Within r2SCAN, Sc<sub>2</sub>Ir<sub>5</sub>Si<sub>3</sub> (Cmc2<sub>1</sub>) is found to have a bulk resistivity times mean free path along the axis where the product is largest of 211 ×10⁻¹⁶ Ω m².
Within r2SCAN, SmRhBi (Pnma) is found to have a principal EFG component V<sub>zz</sub> at the Rh site of 3.39 ×10²¹ V/m², an EFG asymmetry (Rh) of 0.74, a principal EFG component V<sub>zz</sub> at the Bi site of 19.2 ×10²¹ V/m², an EFG asymmetry (Bi) of 0.10, an abs(C<sub>Q</sub>) for Bi of 196 MHz and a Bi NQR frequency ν<sub>NQR</sub> (highest line) of 32.6 MHz.
Within r2SCAN+rVV10, Tl<sub>2</sub>YScTe<sub>4</sub> (P2/m) is found to have a calculated lowest direct energy gap with spin–orbit effects of 0.29 eV.
GdB<sub>2</sub>C<sub>2</sub> (P4/mbm) was studied in r2SCAN, where its average interband dielectric loss factor ε″ over the 800–2500 nm band equals 11.
Within r2SCAN+U, Na<sub>5</sub>LiNi<sub>2</sub>(CO<sub>3</sub>)<sub>2</sub>(PO<sub>4</sub>)<sub>2</sub> (Pm) is found to have a magnetic moment per atom of 0.00 μB per atom.
YWN<sub>3</sub> (C2/c) was studied in r2SCAN, where its DOS effective mass m<sub>d</sub>* of the conduction band equals 4.5 m_0, its effective DOS N<sub>c</sub> (T = 300 K) equals 2.4e+20 cm^-3, its splitting between the lowest and second-lowest conduction bands equals 0.00 eV, its effective mass (holes) equals 1.1 m_0, its hole density-of-states effective mass equals 1.7 m_0 and its effective density of states at the valence band edge at 300 K equals 5.8e+19 cm^-3.
Within r2SCAN+rVV10, Ca<sub>2</sub>PaScBi<sub>4</sub> (P2/m) is found to have an energy offset between the first and second valence bands of 0.00 eV.
Y<sub>4</sub>Ga<sub>3</sub>Sn (Imm2) was studied in r2SCAN, where its d<sub>NN</sub>(Ga–Ga) equals 2.66 Å, its minimum gallium–tin bond distance d<sub>min</sub> equals 2.77 Å and its minimum yttrium–gallium bond distance d<sub>min</sub> equals 3.03 Å.